{"compound": "scheelite-type hafnium germanate", "method": "HSE06", "theoretical least direct gap [eV]": 6.31}
{"compound": "ε-Ag3Sn", "space_group": "Pmmn", "method": "r2SCAN, from the Fermi surface", "mean plasma frequency [eV]": 6.50}
{"compound": "LuAgTe2", "space_group": "P3m1", "system": "carriers: holes", "method": "a model fitted to full electron-phonon transport (PBEsol, on bands fitted to HSE06's, with spin-orbit coupling)", "best power factor with holes, as a mean over directions, by a model fitted to full matrix elements [μW/(cm K²)]": 5.5}
{"compound": "orthorhombic iron disilicide", "method": "AMSET without the carriers' screening of phonons (r2SCAN's bands fitted to HSE06's, with spin-orbit coupling)", "mobility of holes at 600 K by AMSET [cm²/(V s)]": 91, "peak power factor with holes at 600 K by AMSET [μW/(cm K²)]": 43.8, "Seebeck coefficient with 10¹⁹ holes per cm³ at 600 K by AMSET [μV/K]": 328, "peak figure of merit with holes at 600 K for an assumed lattice": 0.93, "mobility of holes at 600 K by AMSET along the second-best axis [cm²/(V s)]": 94, "rate at which polar phonons scatter holes in the pure crystal at 600 K [per ps]": 33.5}
{"compound": "sinoite (disilicon dinitride oxide)", "system": "(010) slab", "method": "r2SCAN+rVV10", "surface energy [J/m²]": 2.42}
{"compound": "CoAl2O4", "space_group": "Fd-3m", "method": "r2SCAN+U", "density [g/cm³]": 4.41, "energy above competing phases [meV/atom]": -54, "experimental value": "density 4.37 g/cm³ (cubic)"}
{"compound": "orthorhombic Ta2Pd3Se8", "space_group": "Pbam", "method": "r2SCAN", "volume [Å³ per atom]": 23.5}
{"compound": "TaTe4I", "space_group": "P-1", "method": "r2SCAN+rVV10", "shear modulus [GPa]": 10, "Young's modulus [GPa]": 27}
{"compound": "rhombohedral CsNi4Sb2", "space_group": "R-3m", "method": "r2SCAN", "net magnetic moment [μB per atom]": 0.00}
{"compound": "orthorhombic Na2Zn2Si2O7", "space_group": "Ama2", "method": "HSE06", "theoretical band gap [eV]": 5.31}
{"compound": "trigonal Mn8H5", "space_group": "P-3m1", "method": "r2SCAN", "formation energy [eV per atom]": -0.01}
{"compound": "tetragonal Mn2Fe3Si", "space_group": "I41/amd", "method": "r2SCAN", "ratio of the second-greatest to the greatest of the three principal plasma energies": 1, "share of sunlight that a flat surface absorbs [%]": 39, "transmittance of daylight through a film 200 nm thick [%]": 0.00, "plasmonic quality −ε1/ε2 at 555 nm": 0.21, "reflectance at 555 nm [%]": 61, "contrast of the reflectance between polarisations at 555 nm [points]": 5}
{"compound": "orthorhombic GaNb3O9", "space_group": "Pmc21", "system": "element: Nb", "method": "r2SCAN, with a core hole", "mean Nb 3d5/2 binding energy with a core hole [eV]": 204.55, "range of the Nb 3d5/2 binding energies over the sites [eV]": 0.22}
{"compound": "tetragonal Sr2Ta5O9", "space_group": "P4/mmm", "method": "r2SCAN", "volume [Å³ per atom]": 12.9}
{"compound": "NiPdSi2", "space_group": "Pmc21", "method": "r2SCAN", "net magnetic moment [μB per atom]": 0.00}
{"compound": "monoclinic AgNiF5", "space_group": "C2/c", "method": "r2SCAN+U", "formation energy [eV per atom]": -1.65}